Computed values

At the r²SCAN+rVV10 level, Th₄Si₃S [I4/mmm, no. 139] shows a shear modulus of 53 GPa and a Young's modulus of 135 GPa. According to r²SCAN+rVV10, CdSiAsP [Cc] has a shear modulus of 38 GPa and a Young's modulus of 98 GPa. At the r²SCAN+rVV10 level, CuGa₂Te₄ [I4̄2m, no. 121] shows a shear modulus of 17 GPa and a Young's modulus of 45 GPa. At the DFT (r2SCAN) level, GdAuZn₂ [Cmcm, no. 63] shows a shear modulus of 31 GPa and a Young's modulus of 85 GPa. According to r²SCAN+rVV10, Rb2TcBr4Cl2 [I4/mmm] has a shear modulus of 10 GPa and a Young's modulus of 25 GPa. According to r²SCAN+rVV10, lithium scandate [I4₁/amd, no. 141] has a shear modulus of 90 GPa and a Young's modulus of 220 GPa. At the r²SCAN+rVV10 level, Ta₂PdSe₄S₂ [C2/m, no. 12] shows a shear modulus of 23 GPa and a Young's modulus of 59 GPa. According to DFT (r2SCAN), ThMg₁₆Al₁₂ [I4̄3m, no. 217] has a shear modulus of 23 GPa and a Young's modulus of 60 GPa. According to r²SCAN+rVV10, CaAg₆Cd₆ [Immm, no. 71] has a shear modulus of 26 GPa and a Young's modulus of 70 GPa. According to DFT (r2SCAN), Li₂₄RhNb₇O₃₂ [Cm, no. 8] has a shear modulus of 64 GPa and a Young's modulus of 159 GPa. At the r²SCAN+rVV10 level, scheelite-type lutetium orthovanadate [I4₁/a, no. 88] shows a shear modulus of 68 GPa and a Young's modulus of 180 GPa. At the DFT (r2SCAN) level, ScHfN₂ [R3̄m, no. 166] shows a shear modulus of 186 GPa and a Young's modulus of 444 GPa. At the DFT (r2SCAN) level, neodymium(III) sulfide [Pnma, no. 62] shows a shear modulus of 39 GPa and a Young's modulus of 100 GPa. According to DFT (r2SCAN), Sr₂Cu₅Al₅ [Cmmm, no. 65] has a shear modulus of 52 GPa and a Young's modulus of 130 GPa. At the r²SCAN+rVV10 level, Bi₂Ge₃Te₆ [R3m, no. 160] shows a shear modulus of 21 GPa and a Young's modulus of 52 GPa. According to r²SCAN+rVV10, Pd₈AuBi₂ [C2/m, no. 12] has a shear modulus of 30 GPa and a Young's modulus of 85 GPa. At the DFT (PBEsol) level, trititanium pentoxide [C2/m, no. 12] shows a shear modulus of 82 GPa and a Young's modulus of 214 GPa. At the DFT (r2SCAN) level, HfSe [P6̄m2, no. 187] shows a shear modulus of 83 GPa and a Young's modulus of 206 GPa. According to DFT (r2SCAN), TiW₃ [Fm3̄m, no. 225] has a shear modulus of 89 GPa and a Young's modulus of 239 GPa. At the DFT (r2SCAN) level, Ti₇Nb₈FeC₁₆ [P1̄, no. 2] shows a shear modulus of 199 GPa and a Young's modulus of 481 GPa. At the DFT (LDA) level, V5S4 [I4/m] shows a shear modulus of 94 GPa and a Young's modulus of 237 GPa. At the DFT (r2SCAN) level, HfMoGe [Pnma, no. 62] shows a shear modulus of 102 GPa and a Young's modulus of 259 GPa. According to DFT (r2SCAN), inverse Heusler Fe₂CoSi [F4̄3m, no. 216] has a shear modulus of 111 GPa and a Young's modulus of 285 GPa. According to DFT (r2SCAN), Sr₂CaUO₆ [P2₁/c, no. 14] has a shear modulus of 52 GPa and a Young's modulus of 134 GPa.